First-principles data

| formula | space group | case | functional | remark | result |
|---|---|---|---|---|---|
| triclinic ordered Mg0.5Zn0.5Se0.375S0.625 | P1, #1 | - | r²SCAN | - | ρ_calc 3.512 g/cc; mean nearest-neighbour distance 2.387 angstrom; a-axis lattice constant 6.462 angstrom; unit cell dimension b 6.931 angstrom; unit-cell parameter c 7.980 angstrom; average distance from S to its 4 nearest neighbors 2.398 angstrom |
| monoclinic AsBiLu2O8 | C2, #5 | +2.4% isotropic strain within the (001) plane | PET-OMat-S (machine-learned potential) | doubtful: the cells may differ in a second way, such as a distortion that only some of them made, so their differences needn't come from the stated change | volume 13 Å³/atom |
| tetragonal Fe2Mg2Y | I4/mmm, #139 | - | HSE06 | - | density of states within about 0.2 eV of the Fermi energy 0.558 states/eV per atom; DOS spin polarization near EF -10.48 %; maximum site-projected spin moment 3.052 μ_B |
| TaWTi | Amm2 | on the lattice of TaWMo | r²SCAN | - | electron-phonon coupling constant λ 0.710; 300 K electron mean free path 3.681 nm |
| tetragonal CuInSc2 | P4/mmm, #123 | - | HSE06 | - | volume 20 Å³/atom |
| hexagonal GeRu | P6/mmm, #191 | same cell size and shape as FeGe | WC | - | net spin moment 0.2 μB per atom |
| In4As3P | Cm | - | BEEF-vdW | - | E_f -0.2 eV/atom |
| IrWO4 | I41md | - | PBEsol | - | bulk modulus 276 GPa |